Calculated properties

compound & space group & system & experiment & functional & remark & computed smallest direct gap [eV] \\
\hline
In$_{2}$Al$_{2}$AsSb$_{3}$(0 1 0) surface & P1 & 6.6 Å thick & - & HSE12s & - & 0.782 \\
Zn2CdTe3 & Cmc21 & (100) surface, 6.6 Å film & - & HSE06 & - & 3.011 \\
CsK2Sb & Fm-3m & - & band gap = 1.0 eV & SCAN+rVV10 & - & 1.422 \\
Ti$_{2}$Te$_{3}$(1 0 0) surface & C2/m & 12.0 Å thick & - & HISS & doubtful & 0.804 \\